Computed values

crystal & system & theory & remark & energy required to break the bond at T = 0 K [eV] \\
\hline
the gas-phase dissociation HC3N → CHCC + N & parent molecule: cyanoacetylene & B2GP-PLYP-D3(BJ)//ωB97X-D3(BJ) & not checked against measurements & 8.47 \\
dissociation of gaseous Ir(NH$_2$)$_3$ into Ir(NH$_2$)$_2$ and NH$_2$ & - & PBE0-D3(BJ)//ωB97X-D3(BJ) & not checked against measurements; includes a large, rough spin-orbit shift & 3.43 \\
the gas-phase dissociation PH2 → PH + H & - & r²SCAN-D4//ωB97X-D3(BJ) & not checked against measurements & 3.25 \\
gas-phase dissociation SiCl(OEt) → Si(OEt) + Cl & - & PBE0-D3(BJ)//ωB97X-D3(BJ) & not checked against measurements & 4.60 \\
gas-phase dissociation SiH(vinyl) → Si(vinyl) + H & - & B2GP-PLYP-D3(BJ)//ωB97X-D3(BJ) & not checked against measurements & 3.17 \\
gas-phase dissociation Cu(NH2)(acac) → Cu(acac) + NH2 & acac: acetylacetonato & PBE0-D3(BJ)//ωB97X-D3(BJ) & not checked against measurements; the double hybrid and the other functionals disagree & 2.48 \\
gas-phase Mo(CO)(PH3) fragmentation yielding Mo(PH3) and CO & - & ωB97M-V//ωB97X-D3(BJ) & not checked against measurements; a ground state's spin is unsure; a species has a lower, rearranged form; the neutral has a lower form & 1.18 \\
dissociation of gaseous Si$_2$HCl$_5$ into SiCl$_3$ and SiHCl$_2$ & parent molecule: pentachlorodisilane & PBE0-D3(BJ)//ωB97X-D3(BJ) & not checked against measurements & 3.15 \\